{"formula": "Pb₂Au₂Pd", "sg": "R3̄m", "xc": "DFT-r2SCAN", "incompressibility [GPa]": 86}
{"formula": "MnSr₂SbO₆", "sg": "I4/m", "xc": "DFT-r2SCAN", "IR intensity of the strongest mode [km/mol per formula unit]": 3084, "volume-normalised total infrared band strength [km/mol per Å³]": 70.92, "IR intensity ratio I_max/ΣI [%]": 35, "frequency of the highest optical mode at q = 0 neglecting LO–TO splitting [cm-1]": 746}